When monoclinic BaSrSn2O4 (space group P2_1) is calculated with r²SCAN (remark: doubtful: it includes the strain energy of another functional's geometry), the energy of mixing from BaSnO2 and SrSnO2 in the P21/c structure is 13.72 meV/atom.

We ran GGA-PBEsol on triclinic BaSr3Sn4O8 (space group P1) (remark: doubtful: the cell and its end members may not have kept one structure) and found that its energy of mixing from BaSnO2 and SrSnO2 in the P21/c structure is 7.343 meV/atom.